First-principles data

* Rh₄MgSe₈ (space group #216): DFT-r2SCAN avg. Bader charge (Mg) 1.62 e, avg. Bader charge (Rh) 0.36 e, avg. Bader charge (Se) -0.38 e
* Ag₄SF (space group #2): DFT-r2SCAN avg. Bader charge (Ag) 0.37 e, avg. Bader charge (S) -0.72 e, avg. Bader charge (F) -0.76 e
* Ni5O4(AsO4)2 (space group C2): r2SCAN+U avg. Bader charge (Ni) 1.46 e, avg. Bader charge (As) 2.82 e, avg. Bader charge (O) -1.08 e
* PtMo₃Ta₄ (space group #47): DFT-r2SCAN avg. Bader charge (Ta) 0.83 e, avg. Bader charge (Mo) -0.54 e, avg. Bader charge (Pt) -1.71 e
* WV₁₄Zr (space group #65): DFT-r2SCAN avg. Bader charge (Zr) 0.69 e, avg. Bader charge (V) 0.06 e, avg. Bader charge (W) -1.59 e
* ordered In₀.₅Ga₀.₅AlS₃ (space group #15): DFT-r2SCAN avg. Bader charge (In) 1.45 e, avg. Bader charge (Ga) 1.35 e, avg. Bader charge (Al) 2.35 e, avg. Bader charge (S) -1.25 e
* ZrAgKTeSe₂ (space group #11): r2SCAN+rVV10 avg. Bader charge (K) 0.81 e, avg. Bader charge (Ag) 0.06 e, avg. Bader charge (Zr) 1.99 e, avg. Bader charge (Te) -0.66 e, avg. Bader charge (Se) -1.10 e
* AlCu₂NiSc₄ (space group #166): DFT-r2SCAN avg. Bader charge (Sc) 1.45 e, avg. Bader charge (Ni) -1.89 e, avg. Bader charge (Cu) -1.41 e, avg. Bader charge (Al) -1.07 e